Q: What does one-shot HSE06 on r2SCAN+rVV10 orbitals and geometries give for an isolated slab with 6 metal-atom layers built from bulk P21/c Hf₀.₅Zr₀.₅O₂ in the (111) orientation (plane-by-plane Hf–Zr alternation, no passivation, La_Hf ×2 and V_O ×1 per 49 Å², dopants in the outermost cation plane) (remark: not checked against measurements)?
A: The solution energy (hexagonal La₂O₃ consumed, monoclinic HfO₂ formed) is -0.838 eV per La.

Task: estimate the HSE06 result for the (Ge(Al)–Ti(Al)) defect complex in aluminum nitride (charge -1, spin 1/2, about Cs symmetry, nucleus: Ge with 3 N at 1.96 to 1.98 Å and 1 Ti at 2.62 Å, part of the defect, 2.62 Å from the atom with the most spin) (remark: the isotropic part lacks core polarization).
Answer: ⁷³Ge principal hyperfine coupling constant of smallest magnitude 48.2 MHz, ⁷³Ge A-tensor principal component (second largest in magnitude) 49.8 MHz and principal ⁷³Ge HFCC of greatest magnitude 52.4 MHz

Task: estimate the r2SCAN on HSE06 geometries result for the (Mg(Hf)–Hᵢ) defect complex in hafnium oxide (Pca2₁, #29) (charge 0, spin 1/2, about C1 symmetry, nucleus: O with 3 Hf at 2.02 to 2.21 Å, 2.6 Å from the atom with the most spin) (remark: this charge is never the stable one; the electron may be partly the host's own).
Answer: CQ(¹⁷O) 1.82 MHz and local spin population from Voronoi analysis 0.084 electrons

Q: What does a mean-field microkinetic model on r2SCAN+rVV10//rev-vdW-DF2 (worse than guessing on published processes) give for thermal ALD of Al3Ti on Al-terminated Al3Ti(110) from TiCl4, then Al(C2H5)3 (doses: 10 Pa for 2 s then 100 Pa for 10 s, with 5 s purges) (remark: this model missed its lab check; saturation is unsure, as dense layers rebuild the surface; no growth of Al3Ti, with solid TiC favoured; that may be false, as this functional puts deposition too far uphill; not yet steady)?
A: The net growth per cycle (GPC) of Al at 100 °C is 0.018 atoms/nm².

Q: What does r2SCAN+rVV10 give for the reaction P-O + H2S → P-SH + H-O of one molecule with one P-O bond in P2O5-SiO2 glass with an atomic ratio Si:P of 8:1 (model composition Si₃₂P₄O₇₄) (single reactive P–O bond (1.58 Å, chosen for low TS energy), attacked P coordinated to 4 O, leaving O coordinated to 1 P and 1 Si, making 143° with the bond, molecule sitting beside it before reacting) (remark: the glass is a bond-switching model)?
A: The net atomic charge on the attacked P (Bader) is 3.76 e, the net Bader charge on the departing O is -1.61 e, the net Bader charge on the reacting molecule's S is 0.08 e and the atoms-in-molecules (AIM) net charge of the transferred hydrogen is -0.02 e.

Q: What does DD-PBE0 on HSE06 geometries give for B on Mg's site next to Ti on Mg's site in MgO (Fm-3m) (charge 0, spin 3/2, about C1 symmetry, nucleus: B with 3 O at 1.51 to 1.54 Å and 3 Mg at 2.51 to 2.54 Å, part of the defect, 3.03 Å from the atom with the most spin) (remark: a state with opposed spins is lower; the ground state is unsure)?
A: The ¹¹B Fermi contact term A_iso is 227 MHz, the A_dip(¹¹B) (A∥ = A_iso + 2A_dip) is 12.7 MHz, the nuclear quadrupole coupling constant of ¹¹B is -1.58 MHz and the local spin population from Voronoi analysis is 0.682 electrons.

Task: estimate the ωB97M-V/SMD//B3LYP-D4 result for the cleavage of the Y–O bond by aqueous F⁻ in the Y(OH)₂(H₂O)-OY(OH)₂(H₂O) cluster model of Y₂O₃ (3 additional explicit water molecules, 1 M etchant, pathway in which the metal first binds the incoming group) (remark: this method missed its lab check; rough, as its top isn't a saddle; the metal has fewer neighbors than in many solids, so may react far more easily than its film; the metal may hold too few waters; ωB97M-V's barriers on metals are below measured ones; forms with a further bridge, which can be much lower, were left out).
Answer: ΔG‡(25 °C, largest rise from reactants or any earlier minimum) 29.2 kJ/mol and log10 k (Eyring, per bond, k in s⁻¹, 25 °C, 1 M etchant) 7.7

Task: estimate the rev-vdW-DF2//r2SCAN+rVV10 result for the etch reaction BaF2(s) + CH3OH(g) → BaF(OCH3)(g) + HF(g) of solid BaF₂ (Fm-3m) (remark: only r2SCAN+rVV10 has a lab check's verdict).
Answer: energy change of the overall reaction per etched atom 4.41 eV

Task: estimate the r²SCAN result for a Zn atom (bonded to 4 O; 2.41 Å from the defect) at an O vacancy holding two H (charge 0; as two H on metals; the missing O was bonded to 2 Ga and 2 Zn; nearest metals Zn at 1.7 Å, Ga at 2.0 Å, Ga at 2.2 Å, Zn at 2.4 Å and Zn at 3.5 Å) in amorphous Ga-Zn oxide (Ga:Zn = 2:1) (remark: not checked against measurements; a learned potential made the glass; with the core hole its sign may differ).
Answer: Zn 1s XPS binding energy shift (initial-state approximation) referenced to the mean of all Zn sites in the defect-free film 0.48 eV and initial-state ΔBE(Zn 1s) vs. the same atom without the defect 0.21 eV

Q: What does PBEsol ΔSCF on r2SCAN+rVV10 geometries give for a surface O atom (bonded to 2 Zr, and to Al of the adsorbate; 0.7 Å below the adsorbate-free surface's top heavy atom) beside the adsorbed product of the step O-H* + AlMe2(OiPr) → O-AlMe(OiPr)* + CH4 on monoclinic ZrO₂(001) hydroxylated to 7.5 bridged OH groups/nm² (adsorption density 0.93 nm⁻²) (remark: its lab check passed, but had no case like this; the product may have lower forms)?
A: The O 1s binding energy (referenced to the vacuum level of the adsorbate-free surface, calibrated to one measured line) is 535.02 eV and the O 1s binding energy shift relative to the substrate peak is -0.11 eV.

Q: What does r2SCAN+rVV10 give for Ba/Ta co-doped orthorhombic Pbcn Hf₀.₅Zr₀.₅O₂ with 6.25% Ba and 12.5% Ta on the cation sites (no applied stress, one SQS realization with cell contents Hf₁₃Zr₁₃Ta₄Ba₂O₆₄)?
A: The V per cation is 36.78 Å3.

Q: What does harmonic transition-state theory on r2SCAN+rVV10//rev-vdW-DF2 give for CH₃OH* dissociation to CH₂OH* + H* on CO/Ir(111) with 7.8 CO species/nm² (slab cell with a surface area of 1.03 nm²) (remark: the same calculation in rev-vdW-DF2 missed its lab check on clean surfaces' barriers; the layer rearranges into a higher form than its reference, and a lower one may exist)?
A: The log10 of the forward rate constant in s⁻¹ at 200 °C is 3.4, the log10 of the forward rate constant in s⁻¹ at 300 °C is 5.0, the log10 of the forward rate constant in s⁻¹ at 400 °C is 6.1, the log10 of the backward rate constant in site⁻¹ s⁻¹ at 300 °C and unit coverages is 4.3 and the common logarithm of the reaction probability per surface collision from the gas phase at 300 °C, layer blocking not included is -6.7.

Q: What does r²SCAN give for a Ga atom (bonded to 4 O; 3.78 Å from the defect) at an O vacancy holding one H (charge -1; as H on metal; the missing O was bonded to 1 In, 1 Ga and 1 Zn; nearest metals Ga at 1.6 Å, In at 1.9 Å, Zn at 1.9 Å, Ga at 3.2 Å and In at 3.5 Å) in a-InGaZnO₄ model prepared by cooling at 3 K/ps (remark: not checked against measurements; a learned potential made the glass; metals trap two of the electrons, and in HSE06 such forms are almost never as stable as charge +1; includes a lasting rearrangement of the glass; without the cell's charged background, about 0.2 eV higher per unit of positive charge; with the core hole its sign may differ)?
A: The Ga 1s XPS binding energy shift (initial-state approximation) referenced to the mean of all Ga sites in the defect-free film is 0.20 eV and the initial-state ΔBE(Ga 1s) vs. the same atom without the defect is -0.01 eV.

Q: What does r2SCAN ΔSCF on r2SCAN+rVV10 geometries give for a Zn atom (in C6H18SbSi2Zn; bonded to Sb, and to O of the surface) of the adsorbed product of the step O-ZnCl* + Sb(SiMe3)3 → O-Zn(Sb(SiMe3)2)* + SiMe3Cl (earlier: ZnCl2 binds at O-H and loses Cl as HCl) on α-cristobalite SiO₂(101) with 4.9 Q³ silanols/nm² (adsorption density 0.61 nm⁻²) (remark: not checked against measurements; the product may have lower forms)?
A: The Zn 2p3/2 initial-state shift vs. Zn bound to 2 Cl in ZnCl₂(g) is -1.36 eV.

Q: What does BEEF-vdW on rescaled rev-vdW-DF2 geometries give for subsurface interstitial F under the Si-terminated tetragonal MoSi2(112) surface (the most weakly bound atom of an adsorbed layer of 9.7 F atoms/nm² (8 per cell), with the others left on the surface, most stable site up to 2.15 Å deep) (remark: the same calculation in rev-vdW-DF2 missed its lab check on pure metals)?
A: The energy relative to adsorbed F is 5.36 eV.

Q: What does HSE06 on r2SCAN geometries give for an O atom (bonded to 2 In and 1 Ga; 3.23 Å from the defect) at an O vacancy (charge 0; the missing O was bonded to 3 In; nearest metals In at 1.8 Å, In at 2.0 Å, In at 2.5 Å, Zn at 3.4 Å and Ga at 3.5 Å) in amorphous In-Ga-Zn oxide (In:Ga:Zn = 2:3:1) (remark: such values missed their lab check; a learned potential made the glass)?
A: The ¹⁷O C_Q is 5.47 MHz.

Task: estimate the PBEsol on HSE06 geometries result for interstitial H (charge 0; spin moment 1 μB; 1.5 Å into the amorphous SiO2 from the interface at the Si face (0001) of 4H-SiC; nearest its centre are H at 0.0 Å, C at 1.1 Å and H at 1.7 Å) in a stack of nitrided SiO₂ on the (0001) and (000-1) faces of 4H-SiC (remark: atoms' shifts narrowly missed their lab check; one small model of the interface; includes a wider rearrangement of the stack; atoms move off their sites).
Answer: initial-state N 1s binding energy shift due to the defect, for a single atom 3.7 Å from the defect centre -0.53 eV, initial-state C 1s binding energy shift due to the defect, for a single atom 3.9 Å from the defect centre 0.07 eV and initial-state O 1s binding energy shift due to the defect, for a single atom 3.9 Å from the defect centre 0.01 eV

Q: What does r2SCAN+rVV10//rev-vdW-DF2 give for the reaction Al(C2H5)3Cl* + RuCl(CO)3* → Al(C2H5)2Cl* + Ru(C2H5)Cl(CO)3* on Al/Ru-terminated RuAl(110) (remark: the same calculation in rev-vdW-DF2 missed its lab check; a bond is so stretched that an adsorbate may be little more than its pieces; a lower path, on which other bonds change too, may exist; the barrier may be far too high, as the path may not begin at the reactant's lowest pose; only an estimate, as no saddle converged; the slab's lower magnetic state isn't used)?
A: The E_act vs. separately adsorbed reactants is 2.13 eV.

Task: estimate the harmonic transition-state theory on optB88-vdW//rev-vdW-DF2 result for W(C₂H₅)F(ads) → WF(ads) + C₂H₅(ads) on W(110) (remark: the same calculation in rev-vdW-DF2 missed its lab check on barriers).
Answer: log10 of the forward rate constant in s⁻¹ at 200 °C 5.3, log10 of the forward rate constant in s⁻¹ at 300 °C 6.6, log10 of the forward rate constant in s⁻¹ at 400 °C 7.6 and log10 of the backward rate constant in site⁻¹ s⁻¹ at 300 °C and unit coverages 7.2

Task: estimate the B3LYP-D4/C-PCM result for the Si-O bond-breaking step in wet etching of Ti silicate by aqueous HF (cluster model Si(OH)₃-OTi(OH)₃) (1 M etchant, 3 more waters treated explicitly, associative channel) (remark: this method missed its lab check; the metal has fewer neighbors than in many solids, so may react far more easily than its film; the metal may hold too few waters; forms with a further bridge, which can be much lower, were left out).
Answer: ΔG at 25 °C from the lower to the upper of the two points defining the ωB97M-V barrier 47.2 kJ/mol

Q: What does TASK give for H_i near the interfaces of Hf₀.₅Zr₀.₅O₂ with a SiO₂ interlayer on Si(001) (3.1 Å into the amorphous Hf0.5Zr0.5O2 from interface 2, the first interface of SiO2 with Hf0.5Zr0.5O2, bonded to 1 O at charge +1, bonded to 2 Hf + 1 Zr at charge -1) (remark: one site in one model; the H stays a proton, with its electrons on the stack's own atoms; the same calculation in HSE06 missed its lab check)?
A: The effective correlation energy U for defect charge q = 0 is -2.02 eV.

Task: estimate the binary-encounter-Bethe (BEB) theory on G0W0 levels//ωB97X-D3(BJ) result for gaseous SiF3(acac) (name: (acetylacetonato)trifluorosilane) (remark: not checked against measurements).
Answer: energy of the electron-impact ionisation cross-section maximum 93 eV

Task: estimate the r2SCAN on HSE06 geometries result for C on O's site next to interstitial Li in β-Ga2O3 (C2/m) (charge 0, spin 1/2, on the O site with 4 Ga at a mean 2.01 Å, about C1 symmetry, nucleus: O with 4 Ga at 1.87 to 2.12 Å, 3.09 Å from the atom with the most spin) (remark: this charge is never the stable one).
Answer: CQ(¹⁷O) -2.30 MHz and local spin population from Voronoi analysis 0.042 electrons

Task: estimate the BEEF-vdW on rev-vdW-DF2 geometries result for an ordered monolayer of the carboxylic acid C13H26O2 (R-COOH → RCOO* + ½ H2, R = dodecyl) on unmodified ruthenium (10-10) (1-molecule cell, 4.36 molecules/nm²) (remark: this kind of calculation missed its lab check; such changes were mostly too negative).
Answer: work function shift ΔΦ on coating -1.21 eV

Q: What does PBE0-D3(BJ) on r2SCAN+rVV10 geometries give for the reaction Si-O + H2S → Si-SH + H-O of one molecule with one Si-O bond in FSG (SiOF) with 7 at.% F (modeled as Si₃₆F₈O₆₈) (for one 1.63 Å Si–O bond selected for low product energy, attacked Si coordinated by 4 O, leaving O by 2 Si, Si–O–Si angle 128°) (remark: not checked against measurements; the glass is a bond-switching model)?
A: The insertion energy of the intact molecule from the gas phase to a site beside the bond in the empty glass is 0.05 eV.

Q: What does r²SCAN give for substitutional Ge on the P site at the In-core 90° Shockley partial in indium phosphide (F-43m, #216) (Burgers vector 1/6⟨112⟩, line along ⟨110⟩, glide plane (111), core structure: glide set, with the double-period reconstruction, one defect per 16.7 Å of line) (remark: this method missed its lab check in Si)?
A: The defect–dislocation interaction energy at defect charge q = 0, with attraction counted as positive is 0.88 eV.

Q: What does PBEsol give for a single Sn adatom at an A step (with a square microfacet) of Re(0001)?
A: The adatom energy at the step bottom relative to the terrace is -1.123 eV.

Q: What does r2SCAN with half a core hole give for an O atom (neighbours Ga at 1.81 Å (which has 5 O), Ga at 1.84 Å (4 O), Zn at 2.06 Å (4 O)) in amorphous Ga-Zn-O with Ga:Zn = 1:1 (sample 3, generated by quenching, no defect introduced, smeared by 1 eV, energy axis anchored to the peak position measured for ZnO) (remark: not checked against measurements; a learned potential made the glass)?
A: The σ_peak (O K-edge absorption, 1st of 2 peaks) is 1.40 Mb and the O K-edge XAS peak cross-section (peak 2 of 2) is 0.50 Mb.

Q: What does ωB97X-D3(BJ) give for the gas-phase formation of Mo(PH₂)F₅ and HF from MoF₆ and PH₃ by protonolysis?
A: The distance between the newly bonded Mo and P atoms in the first product is 2.45 Å, the Mayer bond order of the first product's new molybdenum–phosphorus bond is 1.11, the first product's Hirshfeld charge on molybdenum is 0.99 e, the new H–F bond length in the second product is 0.93 Å and the second-product Mayer bond order for the newly created H–F bond is 0.97.

Q: What does HSE06 on r2SCAN geometries give for an O atom (bonded to 2 In and 2 Zn; 2.96 Å from the defect) at an O vacancy with one H 2.0 Å away (charge -1; as H on metal; the missing O was bonded to 3 In and 1 Zn; the metals nearest to the vacant site are Zn at 1.5 Å, In at 2.0 Å, In at 2.3 Å, In at 2.8 Å and In at 3.0 Å) in amorphous In-Zn-O with In:Zn = 1:1 (remark: such values missed their lab check; a learned potential made the glass; it may ionize in a larger cell; metals trap two of the electrons, and in HSE06 such forms are almost never as stable as charge +1)?
A: The ¹⁷O C_Q is 1.53 MHz.

Task: estimate the ωB97X-D3(BJ) result for an intermediate of the gas-phase ligand exchange Nb((CH3)3CN)(N(CH3)2)3 + BCl3 → Nb((CH3)3CN)(N(CH3)2)2Cl + BCl2N(CH3)2 (singlet, with both the reactant and the product bonds).
Answer: boron–nitrogen distance for the bond that the reaction forms 1.53 Å and B–N Mayer BO (bond made in the reaction) 0.95

Task: estimate the r2SCAN with a full core hole result for an O atom (neighbours Zn at 1.90 Å (which has 4 O), Zn at 1.99 Å (5 O), In at 2.18 Å (5 O), Ga at 2.19 Å (5 O)) in amorphous In-Ga-Zn oxide (In:Ga:Zn = 2:1:3) (defect-free, quenched sample 2, 1 eV broadening, energy scale calibrated to ZnO's measured peak) (remark: such values missed their lab check; a learned potential made the glass).
Answer: X-ray absorption onset E_onset at the O K edge (0.25 Mb criterion) 531.88 eV, E_centroid (O K-edge XAS, 528–548 eV) 538.67 eV, photon energy of the 1st of 2 absorption maxima at the oxygen K edge 533.7 eV and O K-edge absorption peak energy (2nd of 2 peaks) 538.8 eV